r2SCAN predicts that lanthanum manganese nitride (La$_3$MnN$_5$) (space group No. 140) has a resistivity times mean free path along worst axis of 46.8 ×10⁻¹⁶ Ω m² and a spin polarisation of current of 100 %.

r2SCAN gives lutetium thallium carbide (Lu$_3$TlC) (space group No. 221) a sunlight absorbed by an opaque piece of 54 %, a daylight through a 10 nm film of 26 % and a mean interband ε2 from 800 to 2500 nm of 16.